Simulation summary

[r2SCAN] Hf2W3C5 (P63/mmc): calculated electronic band gap = 0.0 eV
[r2SCAN] Ta2SiC3 (P-3m1, trigonal): mass per unit volume = 10.13 g cm⁻³, energy relative to the most stable decomposition products = 303 meV atom⁻¹, atomization energy per atom = 7.49 eV per atom, total density of states (TDOS) at EF = 0.17 per eV per atom
[r2SCAN] YCeN2 (R-3m, rhombohedral) (remark: the magnetic order is undecided): largest local moment = 0.56 μ_B, magnetic polarization J = 0.12 T, magnitude of the spin polarization at the Fermi level = 56 %, energetic preference for ferromagnetism over the lowest-lying alternative ordering = 1 meV per magnetic atom
[r2SCAN] CuIr (C2/m, monoclinic): atomic volume = 13 Å3/atom
[r2SCAN] Ta11O2 (P1), (02-3) surface: surface energy σ = 2.3 J/m^2
[r2SCAN] Ta5ScO14 (C2, monoclinic): mass per unit volume = 8.10 g cm⁻³, energy relative to the most stable decomposition products = 34 meV atom⁻¹, atomization energy per atom = 7.35 eV per atom
[HSE06, on the structure from r2SCAN] MnLi15O7N (Pm, monoclinic): electronic dielectric constant = 3.23
[r2SCAN] Ti2Sc3N5 (R-3m, rhombohedral): atomic volume = 10 Å3/atom
[r2SCAN] Mg4SrBaN4 (P-3m1, trigonal): mass per unit volume = 4.18 g cm⁻³, energy relative to the most stable decomposition products = 41 meV atom⁻¹, atomization energy per atom = 3.79 eV per atom
[r2SCAN+rVV10] mercury thioindate (HgIn2S4) (R3m, rhombohedral), (01-12) surface (remark: may be polar): surface energy σ = 0.5 J/m^2
[r2SCAN] BiPd5 (P-3m1, trigonal): bulk modulus K = 156 GPa
[HSE06] LaBO3 (C2/c): calculated electronic band gap = 6.6 eV
[r2SCAN+rVV10] SrCd2As6O18 (R-3m): calculated electronic band gap = 3.4 eV
[r2SCAN+rVV10, against HSE06's band edges] BiCa3I3 (Pmmm, orthorhombic), interstitial H atom: depth of the defect's deepest level from the nearer band edge = 0.43 eV, acceptor energy level EA measured from the top of the valence band = 0.43 eV
[r2SCAN+rVV10] Al4In6Cd5S20 (I-4, tetragonal): mass per unit volume = 3.96 g cm⁻³, energy relative to the most stable decomposition products = 37 meV atom⁻¹, atomization energy per atom = 3.75 eV per atom
[a search for surface states (r2SCAN)] AgTmS2 (Pnma, orthorhombic) (remark: may differ on a face or cut of like energy; 4f levels left out): calculated part of the energy gap Eg taken up by surface states = 0.00 eV, calculated energy by which filled surface states extend into the bandgap = 0.00 eV, calculated energy depth to which empty surface states extend into the bandgap = 0.00 eV